Calculated properties

At the PBEsol at r²SCAN's lattice level, the complex formed by a Ti atom occupying a Hf lattice site and an O self-interstitial in monoclinic HfO₂ [#14] (charge state +2, C1 symmetry) shows an interatomic distance d_O–O from the defect O, averaged over 2 adjacent O atoms of 1.470 Å.